First-principles data

1. SmIn6Sb [Cmcm]: r²SCAN cell volume per atom 27.3 Å³ per atom
2. Fe2BeB2 [Cmmm]: r²SCAN cell volume per atom 8.1 Å³ per atom
3. LaBC8 [C2/m]: GGA-PBE cell volume per atom 11.9 Å³ per atom
4. Ce2O3 [P-3m1]: HSE06 calculated band gap E_g 2.91 eV; vs measured: band gap = 2.4 eV
5. Mg2TeSe [I-42d]: HSE06+D3 net magnetic moment μ 0.00 μB/atom
6. PbCoTe2O6 [P21/c]: a learned potential, which relaxed it where DFT didn't volume V from ML-potential-only geometry optimization 14.46 Å³ per atom, formation energy after relaxation with a machine-learned potential only -1.167 eV per atom, energy relative to competing phases after MLIP-only relaxation 65 meV atom⁻¹
7. Rb3As7 [P-1]: a fit to the RPA's screening (on r2SCAN's bands) inverse screening radius 1.10 Å⁻¹
8. Nb5GaSb2 [I4/mcm]: r²SCAN cell volume per atom 18.3 Å³ per atom
9. TiHCl2 [C2/m], bands: r2scan: constrained RPA (on r2SCAN's bands without spin) U_cRPA (frontier d bands) 4.5 eV, cRPA Hund's coupling J for the frontier d bands 0.38 eV, frontier d-band interaction-to-bandwidth ratio U/W (cRPA) 1.05, ratio of the intersite electron-transfer energy cost to the hopping-induced orbital broadening 2.23
10. Ba2LaNbO6 [I4/m]: r²SCAN net magnetic moment μ 0.00 μB/atom
11. GdPtAs [P63mc]: r²SCAN E_form -1.34 eV per atom
12. CaCuP [P63/mmc]: r²SCAN high-frequency dielectric constant ε_∞ (r2SCAN) 11.47